Computed values

As measured, FePd3 (AuCu3 type, Pm-3m) has an ordered moment of 2.73 μB (for Fe, literature value, atomic order possibly incomplete).
Q: What does DFT-PBEsol give for FePd3 (P4/mmm)?
A: The mean density of states in a window of roughly ±0.4 eV centred on E_F is 1.021 states/eV per atom, the max. Γ phonon freq. (computed cell) is 231.7 cm^-1 and the largest local magnetic moment (spin contribution) is 3.344 μB.